compound & space group & case & functional & remark & result \\
\hline
NTi & Fm-3m & tensile loading in the [111] direction, uniaxial stress state & DFT-r2SCAN & past the first instability in r2SCAN & true stress σ at a tensile strain of 17.5% 69.2 GPa; true stress σ at a tensile strain of 20% 76.8 GPa; true stress σ at a tensile strain of 22.5% 83.7 GPa; true stress σ at a tensile strain of 25% 89.9 GPa; true stress σ at a tensile strain of 27.5% 95.4 GPa; true stress σ at a tensile strain of 30% 100.2 GPa \\
GaN & P63mc & ordered alloy formed by replacing 1 out of every 6 Ga atoms with In, wurtzite phase, neutral Ga5InN6 cell with P31m symmetry, under uniaxial tensile stress in the [0001] direction & DFT-PBEsol & - & true stress σ at a tensile strain of 13.8% 30.3 GPa; true stress σ at a tensile strain of 14.4% 29.8 GPa \\
Ru & P63/mmc & tensile loading in the [2-1-10] direction, uniaxial stress state & DFT-r2SCAN & - & true stress σ at a tensile strain of 13.8% 30.4 GPa; true stress σ at a tensile strain of 15% 28.7 GPa \\
Cu & Fm-3m & [100] tensile test at a constant confining pressure of 4 GPa, other stresses relaxed, stress and strain measured from the hydrostatically compressed state & DFT-r2SCAN & past the first instability in r2SCAN & true stress σ at a tensile strain of 25% 27.6 GPa; true stress σ at a tensile strain of 27.5% 29.1 GPa; true stress σ at a tensile strain of 30% 30.3 GPa; true stress σ at a tensile strain of 32.5% 31.1 GPa; true stress σ at a tensile strain of 35% 31.7 GPa; true stress σ at a tensile strain of 37.5% 31.9 GPa \\